DFT results

PBEsol on rescaled r2SCAN geometries run on Cu in Fm-3m, Al-Si pair (Al on Cu's site and Si on Cu's site), 108-site supercell, 3.61 Å apart, on lattice sites 3.57 Å apart, sharing 4 host neighbours (remark: the same calculation in r2SCAN missed its lab check on indium's pairs in Cu and Ag; may not be converged with the k-mesh) finished: binding energy (positive for attraction) = -0.020 eV